| crystal | symmetry | functional | formation energy from the elements [eV/atom] |
|---|---|---|---|
| Cs2SnBrCl3 | I4mm | r2SCAN+rVV10 | -1.8 |
| Rb2AuI6 | P-1 | r2SCAN+rVV10 | -0.7 |
| scheelite-type TbCrO4 | - | r2SCAN+U | -2.8 |
| Sr2TiWO6 | P-1 | r2SCAN+U | -3.0 |
| ordered LiTa0.5Nb0.5OsSi | P-4m2 | r²SCAN | -0.5 |
| Zr3CuC | Cmcm | r²SCAN | -0.5 |
| SrPtZn | Pnma | r²SCAN | -0.8 |
| Pb2BrF3 | C2/m | r²SCAN | -2.2 |
| Rb4CaU3S12 | Im-3m | r2SCAN+rVV10 | -1.5 |
| Sc14ZrIn | Amm2 | r²SCAN | 0.0 |
| La6C2NSe3 | C2/m | r²SCAN | -1.5 |
| La3Ag2Ga4 | C2/m | r²SCAN | -0.6 |